Relaxed structures from a DFT study of H at the Σ7 (111) twist grain boundary in fcc Cu

They can include metastable forms and reference structures, such as a clean host or a free molecule. Learned potentials proposed many of the starting structures, and made any amorphous part.

A periodic cell (Cu273H), relaxed in r2SCAN with the first 42 atoms held:
274
Lattice="10.0342 5.7932 0 -10.0342 5.7932 0 0.9193 1.8469 27.0566" pbc="T T T"
Cu -2.649 2.04 0.041
Cu -4.966 2.892 0.038
Cu 1.723 2.892 0.038
Cu -0.711 3.716 0.015
Cu 5.978 3.716 0.015
Cu -7.898 6.226 0.034
Cu -1.209 6.226 0.034
Cu 5.481 6.226 0.034
Cu -5.994 7.833 0.041
Cu 0.696 7.833 0.041
Cu -1.621 8.685 0.038
Cu 2.634 9.509 0.015
Cu -0.296 1.278 0.087
Cu -3.052 4.601 0.088
Cu 3.637 4.601 0.088
Cu -5.489 5.315 0.107
Cu 1.201 5.315 0.107
Cu 7.89 5.315 0.107
Cu -3.64 7.071 0.087
Cu 3.049 7.071 0.087
Cu 0.293 10.394 0.088
Cu 1.228 2.668 24.914
Cu -2.705 5.989 24.91
Cu 3.984 5.988 24.91
Cu -4.551 7.746 24.891
Cu 2.138 7.746 24.891
Cu 8.828 7.746 24.891
Cu -2.117 8.461 24.914
Cu 4.572 8.461 24.914
Cu 0.64 11.782 24.91
Cu 3.565 3.552 24.982
Cu -0.69 4.374 24.962
Cu -5.063 5.232 24.956
Cu 1.626 5.232 24.956
Cu -6.964 6.836 24.963
Cu -0.274 6.836 24.963
Cu 6.415 6.836 24.963
Cu 0.22 9.345 24.982
Cu 6.91 9.345 24.982
Cu -4.034 10.167 24.962
Cu 2.655 10.167 24.962
Cu -1.718 11.024 24.956
Cu 2.633 1.786 2.12
Cu 0.251 2.632 2.111
Cu -2.138 3.435 2.109
Cu 4.552 3.435 2.108
Cu -4.521 4.266 2.134
Cu 2.168 4.265 2.134
Cu -6.939 5.098 2.115
Cu -0.25 5.097 2.115
Cu 6.44 5.098 2.115
Cu -9.315 5.942 2.13
Cu -2.626 5.943 2.131
Cu 4.064 5.943 2.13
Cu -5.021 6.75 2.133
Cu 1.668 6.75 2.132
Cu 8.358 6.751 2.133
Cu -0.712 7.58 2.12
Cu 5.978 7.58 2.119
Cu -3.093 8.425 2.111
Cu 3.596 8.425 2.11
Cu 1.206 9.229 2.108
Cu -1.176 10.059 2.134
Cu 1.2 1.516 4.183
Cu -1.186 2.34 4.181
Cu -3.574 3.163 4.184
Cu 3.116 3.162 4.183
Cu -5.968 3.996 4.182
Cu 0.722 3.996 4.182
Cu -1.67 4.82 4.18
Cu 5.019 4.82 4.179
Cu -4.056 5.649 4.191
Cu 2.633 5.649 4.189
Cu 9.323 5.649 4.19
Cu -6.449 6.473 4.185
Cu 0.241 6.474 4.184
Cu 6.931 6.474 4.184
Cu -2.145 7.309 4.184
Cu 4.545 7.309 4.181
Cu -4.531 8.132 4.18
Cu 2.158 8.133 4.179
Cu -0.229 8.956 4.185
Cu -2.623 9.79 4.183
Cu 1.674 10.613 4.179
Cu -0.236 1.234 6.246
Cu 1.676 2.887 6.245
Cu -0.714 3.717 6.245
Cu -3.103 4.541 6.247
Cu 3.586 4.541 6.244
Cu -5.491 5.37 6.249
Cu 1.199 5.37 6.247
Cu 7.888 5.372 6.248
Cu -7.882 6.198 6.244
Cu -1.192 6.198 6.245
Cu 5.498 6.198 6.241
Cu -3.58 7.028 6.247
Cu 3.11 7.028 6.243
Cu -5.968 7.851 6.247
Cu 0.721 7.852 6.246
Cu 7.412 7.853 6.246
Cu -1.669 8.681 6.247
Cu 5.021 8.681 6.244
Cu -4.059 9.51 6.244
Cu 2.629 9.51 6.243
Cu 0.242 10.335 6.247
Cu 0.237 2.613 8.308
Cu -2.15 3.437 8.312
Cu 4.538 3.435 8.31
Cu -4.538 4.259 8.31
Cu 2.152 4.259 8.307
Cu -6.925 5.095 8.307
Cu -0.233 5.096 8.309
Cu 6.456 5.096 8.306
Cu -2.627 5.92 8.304
Cu 4.063 5.92 8.298
Cu -5.012 6.747 8.313
Cu 1.676 6.75 8.308
Cu 8.367 6.75 8.314
Cu -7.404 7.573 8.312
Cu -0.716 7.574 8.31
Cu 5.976 7.574 8.306
Cu -3.11 8.407 8.309
Cu 3.579 8.407 8.304
Cu 1.192 9.231 8.312
Cu -1.193 10.054 8.309
Cu 0.718 11.714 8.303
Cu 4.531 7.306 10.348
Cu 1.184 1.51 10.36
Cu -1.197 2.34 10.384
Cu -3.584 3.145 10.381
Cu 3.1 3.144 10.383
Cu 0.718 3.989 10.372
Cu -1.66 4.82 10.362
Cu 5.027 4.816 10.354
Cu -4.057 5.624 10.365
Cu 2.629 5.628 10.354
Cu -6.434 6.47 10.378
Cu 0.254 6.475 10.376
Cu 6.946 6.472 10.377
Cu -2.163 7.304 10.36
Cu -4.547 8.13 10.383
Cu 2.142 8.136 10.38
Cu -0.247 8.94 10.382
Cu -2.627 9.783 10.373
Cu 4.061 9.783 10.371
Cu 1.681 10.613 10.361
Cu -0.713 11.421 10.364
Cu -3.039 4.5 12.411
Cu 3.632 4.486 12.398
Cu -7.883 6.251 12.389
Cu -1.196 6.254 12.39
Cu 5.516 6.252 12.374
Cu -3.629 6.965 12.406
Cu 3.047 6.996 12.381
Cu 9.753 6.968 12.406
Cu 4.986 8.699 12.449
Cu -4.028 9.507 12.449
Cu 0.299 10.294 12.409
Cu 1.628 2.886 12.459
Cu -0.694 3.728 12.452
Cu -5.477 5.349 12.46
Cu 1.193 5.344 12.454
Cu 7.904 5.34 12.463
Cu -5.973 7.853 12.482
Cu 0.715 7.854 12.481
Cu 7.408 7.852 12.482
Cu -1.711 8.676 12.456
Cu 2.654 9.53 12.453
H 4.068 5.963 13.522
Cu 0.27 1.63 14.647
Cu 2.634 2.384 14.599
Cu -1.732 3.246 14.592
Cu 0.693 4.067 14.57
Cu -3.658 4.952 14.639
Cu -5.505 6.568 14.594
Cu 1.168 6.573 14.598
Cu 7.878 6.577 14.591
Cu -3.069 7.422 14.646
Cu -0.715 8.185 14.6
Cu 5.986 8.201 14.605
Cu -5.07 9.016 14.6
Cu 1.606 9.035 14.588
Cu -2.648 9.86 14.57
Cu 4.038 9.861 14.569
Cu -0.31 10.741 14.64
Cu 3.022 4.922 14.662
Cu -1.229 5.665 14.662
Cu 5.489 5.667 14.681
Cu 3.606 7.435 14.656
Cu 2.117 11.461 14.662
Cu -0.269 2.988 16.671
Cu 2.12 3.791 16.672
Cu -2.187 4.622 16.692
Cu 4.508 4.62 16.704
Cu -6.458 5.457 16.674
Cu 0.231 5.452 16.676
Cu 6.925 5.455 16.677
Cu -4.08 6.301 16.687
Cu 2.607 6.298 16.696
Cu 9.3 6.298 16.688
Cu -8.375 7.107 16.692
Cu -1.683 7.107 16.692
Cu 5.006 7.112 16.7
Cu -5.994 7.937 16.683
Cu 0.697 7.938 16.681
Cu 7.386 7.938 16.681
Cu -3.608 8.783 16.673
Cu 3.078 8.783 16.669
Cu -1.219 9.586 16.669
Cu 5.466 9.591 16.669
Cu 1.161 10.415 16.692
Cu 1.171 2.704 18.741
Cu -3.131 3.527 18.747
Cu -0.737 4.36 18.744
Cu 5.955 4.36 18.749
Cu -5.034 5.188 18.743
Cu 1.655 5.186 18.746
Cu -6.948 6.839 18.749
Cu -0.256 6.839 18.747
Cu -4.56 7.675 18.744
Cu 2.13 7.675 18.746
Cu 8.819 7.673 18.745
Cu -2.171 8.498 18.742
Cu 4.517 8.5 18.744
Cu 0.215 9.322 18.749
Cu 2.609 10.154 18.743
Cu -1.688 10.979 18.742
Cu 3.558 3.527 18.752
Cu -2.648 6.014 18.75
Cu 4.042 6.014 18.756
Cu 6.434 6.839 18.751
Cu 0.697 11.806 18.751
Cu -1.696 3.257 20.811
Cu 0.699 4.09 20.809
Cu -3.603 4.913 20.814
Cu 3.086 4.913 20.818
Cu -1.216 5.737 20.812
Cu 5.474 5.737 20.815
Cu -5.519 6.573 20.808
Cu 1.17 6.572 20.81
Cu 7.86 6.572 20.81
Cu -3.128 7.398 20.805
Cu 3.562 7.398 20.807
Cu 10.251 7.397 20.805
Cu -7.433 8.225 20.815
Cu -0.742 8.225 20.813
Cu 5.947 8.225 20.815
Cu -5.04 9.051 20.813
Cu 1.65 9.051 20.813
Cu -2.645 9.884 20.81
Cu 4.044 9.885 20.809
Cu -0.258 10.707 20.815
Cu 2.128 11.53 20.813
Cu -0.247 2.996 22.861
Cu 2.135 3.825 22.889
Cu -2.164 4.629 22.885
Cu 4.526 4.629 22.887
Cu 0.217 5.474 22.877
Cu 6.907 5.474 22.878
Cu -4.091 6.304 22.863
Cu 2.598 6.304 22.864
Cu -8.386 7.112 22.868
Cu -1.696 7.112 22.868
Cu 4.993 7.112 22.869
Cu -6.009 7.957 22.882
Cu 0.681 7.956 22.881
Cu 7.37 7.956 22.882
Cu -3.591 8.789 22.862
Cu 3.099 8.789 22.863
Cu -1.209 9.618 22.888
Cu 5.481 9.619 22.889
Cu 1.181 10.422 22.886
Cu 3.562 11.268 22.876
Cu -0.746 12.097 22.864

A periodic cell (Cu273H), relaxed in r2SCAN with the first 42 atoms held:
274
Lattice="10.0342 5.7932 0 -10.0342 5.7932 0 0.9193 1.8469 27.0566" pbc="T T T"
Cu -2.649 2.04 0.041
Cu -4.966 2.892 0.038
Cu 1.723 2.892 0.038
Cu -0.711 3.716 0.015
Cu 5.978 3.716 0.015
Cu -7.898 6.226 0.034
Cu -1.209 6.226 0.034
Cu 5.481 6.226 0.034
Cu -5.994 7.833 0.041
Cu 0.696 7.833 0.041
Cu -1.621 8.685 0.038
Cu 2.634 9.509 0.015
Cu -0.296 1.278 0.087
Cu -3.052 4.601 0.088
Cu 3.637 4.601 0.088
Cu -5.489 5.315 0.107
Cu 1.201 5.315 0.107
Cu 7.89 5.315 0.107
Cu -3.64 7.071 0.087
Cu 3.049 7.071 0.087
Cu 0.293 10.394 0.088
Cu 1.228 2.668 24.914
Cu -2.705 5.989 24.91
Cu 3.984 5.988 24.91
Cu -4.551 7.746 24.891
Cu 2.138 7.746 24.891
Cu 8.828 7.746 24.891
Cu -2.117 8.461 24.914
Cu 4.572 8.461 24.914
Cu 0.64 11.782 24.91
Cu 3.565 3.552 24.982
Cu -0.69 4.374 24.962
Cu -5.063 5.232 24.956
Cu 1.626 5.232 24.956
Cu -6.964 6.836 24.963
Cu -0.274 6.836 24.963
Cu 6.415 6.836 24.963
Cu 0.22 9.345 24.982
Cu 6.91 9.345 24.982
Cu -4.034 10.167 24.962
Cu 2.655 10.167 24.962
Cu -1.718 11.024 24.956
Cu 2.625 1.779 2.119
Cu 0.242 2.624 2.112
Cu -2.146 3.428 2.109
Cu 4.544 3.428 2.107
Cu -4.529 4.258 2.135
Cu 2.16 4.258 2.133
Cu -6.947 5.09 2.114
Cu -0.258 5.09 2.114
Cu 6.432 5.091 2.114
Cu -9.323 5.935 2.13
Cu -2.633 5.935 2.131
Cu 4.056 5.936 2.13
Cu -5.029 6.743 2.132
Cu 1.66 6.743 2.132
Cu 8.35 6.743 2.133
Cu -0.72 7.572 2.119
Cu 5.97 7.573 2.12
Cu -3.101 8.418 2.111
Cu 3.588 8.418 2.112
Cu 1.198 9.221 2.108
Cu -1.184 10.051 2.134
Cu 1.184 1.501 4.183
Cu -1.203 2.325 4.182
Cu -3.589 3.148 4.185
Cu 3.1 3.148 4.182
Cu -5.983 3.982 4.183
Cu 0.706 3.982 4.182
Cu -1.686 4.805 4.18
Cu 5.004 4.806 4.177
Cu -4.071 5.635 4.19
Cu 2.617 5.635 4.188
Cu 9.308 5.636 4.189
Cu -6.464 6.458 4.182
Cu 0.225 6.459 4.183
Cu 6.915 6.46 4.184
Cu -2.161 7.295 4.183
Cu 4.529 7.295 4.183
Cu -4.546 8.118 4.179
Cu 2.142 8.118 4.179
Cu -0.245 8.941 4.184
Cu -2.638 9.777 4.181
Cu 1.659 10.598 4.179
Cu -0.259 1.213 6.248
Cu 1.652 2.866 6.244
Cu -0.738 3.696 6.246
Cu -3.126 4.52 6.248
Cu 3.563 4.52 6.241
Cu -5.514 5.349 6.249
Cu 1.174 5.35 6.247
Cu 7.866 5.351 6.248
Cu -7.904 6.175 6.241
Cu -1.216 6.177 6.244
Cu 5.475 6.178 6.242
Cu -3.603 7.007 6.246
Cu 3.085 7.007 6.243
Cu -5.992 7.829 6.242
Cu 0.697 7.83 6.246
Cu 7.387 7.831 6.25
Cu -1.693 8.661 6.245
Cu 4.997 8.659 6.248
Cu -4.082 9.489 6.24
Cu 2.607 9.486 6.244
Cu 0.218 10.314 6.245
Cu 0.206 2.586 8.31
Cu -2.182 3.408 8.314
Cu 4.507 3.405 8.299
Cu -4.567 4.231 8.311
Cu 2.121 4.233 8.304
Cu -6.954 5.063 8.304
Cu -0.265 5.068 8.308
Cu 6.426 5.068 8.302
Cu -2.658 5.893 8.304
Cu 4.03 5.894 8.295
Cu -5.043 6.719 8.312
Cu 1.644 6.722 8.31
Cu 8.334 6.723 8.318
Cu -7.436 7.541 8.303
Cu -0.748 7.547 8.308
Cu 5.943 7.543 8.313
Cu -3.14 8.38 8.307
Cu 3.551 8.376 8.311
Cu 1.162 9.202 8.307
Cu -1.224 10.028 8.311
Cu 0.687 11.685 8.301
Cu 4.986 4.781 10.335
Cu 1.143 1.476 10.357
Cu -1.237 2.305 10.39
Cu -3.626 3.107 10.383
Cu 3.059 3.1 10.361
Cu 0.683 3.958 10.373
Cu -1.701 4.783 10.36
Cu -4.093 5.592 10.367
Cu 2.59 5.602 10.355
Cu -6.474 6.429 10.371
Cu 0.213 6.443 10.375
Cu 6.903 6.433 10.387
Cu -2.203 7.272 10.36
Cu 4.487 7.265 10.366
Cu -4.586 8.095 10.38
Cu 2.104 8.104 10.382
Cu -0.285 8.905 10.378
Cu 4.03 9.745 10.374
Cu -2.663 9.752 10.374
Cu 1.644 10.574 10.356
Cu -0.746 11.39 10.365
Cu -0.726 3.697 12.447
Cu -3.092 4.45 12.409
Cu 3.54 4.439 12.356
Cu -7.937 6.203 12.378
Cu -1.246 6.207 12.38
Cu 5.437 6.204 12.391
Cu -3.672 6.927 12.421
Cu 2.998 6.947 12.415
Cu 9.712 6.933 12.42
Cu -4.059 9.466 12.426
Cu 2.625 9.496 12.448
Cu 0.256 10.245 12.407
Cu 1.582 2.838 12.46
Cu -5.515 5.31 12.457
Cu 1.159 5.32 12.456
Cu 7.877 5.315 12.46
Cu -6.022 7.796 12.466
Cu 0.669 7.823 12.476
Cu 7.363 7.813 12.484
Cu -1.756 8.635 12.465
Cu 4.931 8.629 12.466
H 4.891 4.721 13.456
Cu 0.305 1.661 14.635
Cu 2.659 2.417 14.597
Cu -1.712 3.273 14.597
Cu 0.725 4.091 14.568
Cu -3.614 4.989 14.641
Cu 3.07 4.989 14.638
Cu -5.464 6.601 14.583
Cu 1.228 6.598 14.582
Cu 7.923 6.601 14.591
Cu -3.037 7.457 14.632
Cu 3.647 7.472 14.634
Cu -0.678 8.214 14.6
Cu 6.01 8.233 14.603
Cu -5.048 9.054 14.617
Cu 1.628 9.064 14.595
Cu -2.595 9.884 14.587
Cu 4.066 9.894 14.575
Cu -0.263 10.781 14.642
Cu -1.18 5.702 14.67
Cu 5.54 5.75 14.732
Cu 2.164 11.495 14.671
Cu -0.238 3.015 16.666
Cu 2.157 3.82 16.661
Cu -2.155 4.65 16.694
Cu 4.535 4.652 16.716
Cu -6.425 5.485 16.678
Cu 0.266 5.479 16.675
Cu 6.964 5.48 16.699
Cu -4.049 6.33 16.686
Cu 2.645 6.327 16.682
Cu 9.333 6.326 16.689
Cu -8.348 7.135 16.691
Cu -1.656 7.136 16.69
Cu 5.029 7.148 16.705
Cu -5.965 7.965 16.678
Cu 0.727 7.959 16.678
Cu 7.413 7.963 16.681
Cu -3.579 8.813 16.673
Cu 3.105 8.814 16.672
Cu -1.182 9.613 16.674
Cu 5.496 9.622 16.669
Cu 1.193 10.442 16.696
Cu 1.194 2.727 18.738
Cu -3.108 3.549 18.748
Cu -0.713 4.381 18.743
Cu -5.01 5.21 18.744
Cu 1.682 5.207 18.74
Cu -2.625 6.035 18.75
Cu -6.924 6.862 18.746
Cu -0.233 6.859 18.746
Cu -4.537 7.696 18.744
Cu 2.155 7.694 18.742
Cu 8.842 7.694 18.743
Cu -2.149 8.519 18.741
Cu 4.539 8.523 18.745
Cu 2.633 10.176 18.748
Cu 3.58 3.547 18.754
Cu 5.978 4.38 18.757
Cu 4.064 6.037 18.76
Cu 6.456 6.861 18.755
Cu 0.242 9.34 18.75
Cu -1.661 10.999 18.75
Cu 0.721 11.827 18.753
Cu -1.68 3.271 20.811
Cu 0.715 4.105 20.806
Cu -3.587 4.928 20.815
Cu 3.102 4.927 20.817
Cu -1.2 5.751 20.811
Cu 5.489 5.752 20.818
Cu -5.504 6.587 20.809
Cu 1.187 6.586 20.807
Cu 7.877 6.586 20.811
Cu -3.112 7.412 20.805
Cu 3.577 7.413 20.808
Cu 10.267 7.412 20.804
Cu -7.418 8.239 20.814
Cu -0.727 8.239 20.813
Cu 5.962 8.24 20.816
Cu -5.025 9.064 20.816
Cu 1.668 9.064 20.812
Cu -2.628 9.897 20.813
Cu 4.06 9.899 20.811
Cu -0.241 10.719 20.817
Cu 2.145 11.546 20.813
Cu -0.238 3.003 22.861
Cu 2.143 3.833 22.889
Cu -2.155 4.636 22.886
Cu 4.534 4.636 22.888
Cu 0.226 5.481 22.876
Cu 6.916 5.481 22.879
Cu -4.083 6.311 22.863
Cu 2.606 6.311 22.864
Cu -8.378 7.119 22.868
Cu -1.688 7.119 22.867
Cu 5.002 7.12 22.87
Cu -6.002 7.964 22.882
Cu 0.689 7.963 22.88
Cu 7.378 7.964 22.882
Cu -3.583 8.796 22.864
Cu 3.107 8.796 22.864
Cu -1.2 9.626 22.89
Cu 5.489 9.627 22.89
Cu 1.19 10.429 22.886
Cu 3.57 11.275 22.877
Cu -0.738 12.104 22.864

A periodic cell (Cu273H), relaxed in r2SCAN with the first 42 atoms held:
274
Lattice="10.0342 5.7932 0 -10.0342 5.7932 0 0.9193 1.8469 27.0566" pbc="T T T"
Cu -2.649 2.04 0.041
Cu -4.966 2.892 0.038
Cu 1.723 2.892 0.038
Cu -0.711 3.716 0.015
Cu 5.978 3.716 0.015
Cu -7.898 6.226 0.034
Cu -1.209 6.226 0.034
Cu 5.481 6.226 0.034
Cu -5.994 7.833 0.041
Cu 0.696 7.833 0.041
Cu -1.621 8.685 0.038
Cu 2.634 9.509 0.015
Cu -0.296 1.278 0.087
Cu -3.052 4.601 0.088
Cu 3.637 4.601 0.088
Cu -5.489 5.315 0.107
Cu 1.201 5.315 0.107
Cu 7.89 5.315 0.107
Cu -3.64 7.071 0.087
Cu 3.049 7.071 0.087
Cu 0.293 10.394 0.088
Cu 1.228 2.668 24.914
Cu -2.705 5.989 24.91
Cu 3.984 5.988 24.91
Cu -4.551 7.746 24.891
Cu 2.138 7.746 24.891
Cu 8.828 7.746 24.891
Cu -2.117 8.461 24.914
Cu 4.572 8.461 24.914
Cu 0.64 11.782 24.91
Cu 3.565 3.552 24.982
Cu -0.69 4.374 24.962
Cu -5.063 5.232 24.956
Cu 1.626 5.232 24.956
Cu -6.964 6.836 24.963
Cu -0.274 6.836 24.963
Cu 6.415 6.836 24.963
Cu 0.22 9.345 24.982
Cu 6.91 9.345 24.982
Cu -4.034 10.167 24.962
Cu 2.655 10.167 24.962
Cu -1.718 11.024 24.956
Cu 2.633 1.78 2.119
Cu 0.251 2.624 2.111
Cu -2.138 3.428 2.108
Cu 4.552 3.428 2.108
Cu -4.52 4.258 2.134
Cu 2.169 4.258 2.134
Cu -6.939 5.09 2.114
Cu -0.25 5.09 2.115
Cu 6.44 5.09 2.116
Cu -9.315 5.935 2.13
Cu -2.625 5.935 2.13
Cu 4.064 5.935 2.131
Cu -5.021 6.743 2.132
Cu 1.669 6.743 2.132
Cu 8.358 6.743 2.133
Cu -0.711 7.572 2.119
Cu 5.978 7.572 2.12
Cu -3.093 8.418 2.111
Cu 3.596 8.418 2.111
Cu 1.207 9.221 2.108
Cu -1.176 10.051 2.134
Cu 1.2 1.501 4.181
Cu -1.187 2.325 4.18
Cu -3.573 3.148 4.185
Cu 3.116 3.148 4.183
Cu -5.967 3.982 4.181
Cu 0.722 3.982 4.181
Cu -1.67 4.805 4.179
Cu 5.02 4.805 4.18
Cu -4.055 5.635 4.189
Cu 2.634 5.634 4.19
Cu 9.323 5.635 4.189
Cu -6.448 6.46 4.182
Cu 0.242 6.459 4.184
Cu 6.931 6.459 4.185
Cu -2.144 7.296 4.182
Cu 4.545 7.295 4.183
Cu -4.53 8.119 4.179
Cu 2.159 8.117 4.179
Cu -0.229 8.941 4.183
Cu -2.622 9.776 4.184
Cu 1.675 10.598 4.178
Cu -0.235 1.213 6.245
Cu 1.676 2.867 6.243
Cu -0.714 3.695 6.244
Cu -3.102 4.52 6.246
Cu 3.587 4.52 6.247
Cu -5.489 5.35 6.245
Cu 1.199 5.348 6.248
Cu -7.881 6.176 6.239
Cu -1.191 6.177 6.242
Cu 5.498 6.177 6.245
Cu -3.577 7.008 6.244
Cu 3.111 7.006 6.246
Cu -5.967 7.831 6.244
Cu 0.723 7.83 6.245
Cu 7.412 7.831 6.249
Cu -1.668 8.661 6.247
Cu 5.022 8.66 6.246
Cu -4.058 9.489 6.246
Cu 2.631 9.487 6.241
Cu 0.243 10.313 6.244
Cu 7.889 5.35 6.25
Cu 0.236 2.586 8.306
Cu -2.151 3.409 8.313
Cu 4.539 3.408 8.312
Cu -4.537 4.233 8.309
Cu 2.153 4.231 8.31
Cu -6.923 5.065 8.299
Cu -0.235 5.068 8.305
Cu 6.456 5.068 8.309
Cu -2.625 5.893 8.302
Cu 4.064 5.891 8.304
Cu -5.008 6.722 8.306
Cu 1.679 6.718 8.31
Cu 8.369 6.721 8.315
Cu -7.404 7.545 8.302
Cu -0.713 7.545 8.307
Cu 5.976 7.545 8.31
Cu -3.107 8.38 8.311
Cu 3.582 8.377 8.308
Cu 1.195 9.199 8.308
Cu -1.191 10.026 8.311
Cu 0.718 11.684 8.298
Cu 1.181 1.479 10.348
Cu 1.681 10.566 10.347
Cu -1.199 2.307 10.388
Cu -3.589 3.111 10.383
Cu 3.099 3.107 10.382
Cu 0.716 3.96 10.37
Cu -1.663 4.784 10.361
Cu 5.028 4.781 10.362
Cu -4.052 5.594 10.36
Cu 2.635 5.59 10.364
Cu -6.427 6.434 10.358
Cu 0.259 6.437 10.374
Cu 6.949 6.439 10.378
Cu -2.157 7.271 10.357
Cu 4.53 7.267 10.359
Cu -4.541 8.096 10.387
Cu 2.147 8.091 10.382
Cu -0.243 8.901 10.38
Cu 4.062 9.747 10.371
Cu -2.624 9.751 10.376
Cu -0.709 11.386 10.367
Cu -7.905 6.173 12.329
Cu 1.609 2.853 12.444
Cu -3.039 4.455 12.415
Cu 3.644 4.456 12.416
Cu -5.444 5.289 12.449
Cu -1.185 6.209 12.381
Cu 5.502 6.204 12.38
Cu -3.611 6.923 12.41
Cu 3.069 6.92 12.411
Cu 9.749 6.924 12.418
Cu 2.664 9.47 12.447
Cu 0.299 10.241 12.413
Cu -0.689 3.694 12.454
Cu 1.218 5.314 12.463
Cu 7.903 5.311 12.462
Cu -5.961 7.824 12.461
Cu 0.719 7.816 12.476
Cu 7.406 7.82 12.48
Cu -1.716 8.641 12.456
Cu 4.973 8.63 12.457
Cu -4.03 9.481 12.454
H -6.938 6.841 13.658
Cu 2.628 2.471 14.63
Cu -1.751 3.278 14.592
Cu 0.687 4.1 14.575
Cu -3.65 4.979 14.635
Cu 3.035 4.988 14.634
Cu -5.463 6.599 14.614
Cu 1.186 6.6 14.592
Cu 7.872 6.594 14.591
Cu -3.072 7.462 14.64
Cu 3.609 7.455 14.642
Cu -0.709 8.212 14.6
Cu 5.98 8.21 14.604
Cu -5.073 9.086 14.602
Cu 1.599 9.07 14.586
Cu -2.648 9.889 14.573
Cu 4.04 9.872 14.576
Cu -0.31 10.782 14.629
Cu 0.242 1.68 14.654
Cu -1.226 5.704 14.672
Cu 5.463 5.711 14.674
Cu 2.101 11.495 14.671
Cu -0.269 3.021 16.678
Cu 2.121 3.828 16.674
Cu -2.183 4.648 16.696
Cu 4.502 4.652 16.698
Cu -6.459 5.481 16.683
Cu 0.231 5.486 16.679
Cu 6.919 5.48 16.677
Cu -4.076 6.324 16.689
Cu 2.609 6.33 16.687
Cu 9.296 6.324 16.688
Cu -8.381 7.141 16.702
Cu -1.685 7.138 16.694
Cu 5.001 7.14 16.694
Cu -5.991 7.967 16.694
Cu 0.696 7.965 16.678
Cu 7.386 7.962 16.678
Cu -3.612 8.809 16.674
Cu 3.074 8.812 16.671
Cu -1.222 9.614 16.664
Cu 5.468 9.616 16.668
Cu 1.159 10.446 16.69
Cu 1.171 2.728 18.748
Cu -3.131 3.548 18.748
Cu -0.736 4.383 18.749
Cu 5.951 4.381 18.746
Cu -5.033 5.207 18.746
Cu 1.656 5.209 18.745
Cu -0.258 6.862 18.75
Cu 6.431 6.86 18.748
Cu -4.558 7.693 18.749
Cu 2.128 7.696 18.744
Cu 8.819 7.694 18.744
Cu -2.173 8.52 18.742
Cu 4.515 8.521 18.741
Cu 0.214 9.343 18.745
Cu 2.606 10.175 18.747
Cu -1.69 11 18.742
Cu 3.558 3.55 18.754
Cu -2.648 6.035 18.751
Cu 4.04 6.036 18.752
Cu -6.948 6.86 18.753
Cu 0.695 11.827 18.753
Cu -1.695 3.271 20.812
Cu 0.699 4.106 20.812
Cu -3.603 4.927 20.816
Cu 3.086 4.928 20.818
Cu -1.217 5.752 20.813
Cu 5.472 5.752 20.812
Cu -5.519 6.586 20.812
Cu 1.17 6.587 20.81
Cu 7.859 6.586 20.808
Cu -3.127 7.411 20.806
Cu 3.561 7.413 20.805
Cu 10.25 7.412 20.806
Cu -7.433 8.24 20.818
Cu -0.743 8.241 20.813
Cu 5.946 8.24 20.813
Cu -5.04 9.064 20.814
Cu 1.648 9.065 20.812
Cu -2.647 9.898 20.808
Cu 4.043 9.898 20.809
Cu -0.259 10.72 20.815
Cu 2.127 11.544 20.814
Cu -0.246 3.003 22.863
Cu 2.136 3.833 22.89
Cu -2.164 4.636 22.886
Cu 4.526 4.636 22.887
Cu 0.217 5.482 22.878
Cu 6.907 5.482 22.876
Cu -4.091 6.311 22.864
Cu 2.598 6.312 22.864
Cu -8.386 7.119 22.868
Cu -1.696 7.12 22.868
Cu 4.993 7.12 22.867
Cu -6.009 7.964 22.883
Cu 0.68 7.964 22.882
Cu 7.369 7.964 22.881
Cu -3.591 8.796 22.863
Cu 3.098 8.796 22.862
Cu -1.21 9.626 22.888
Cu 5.48 9.626 22.889
Cu 1.18 10.429 22.886
Cu 3.562 11.274 22.877
Cu -0.747 12.104 22.864
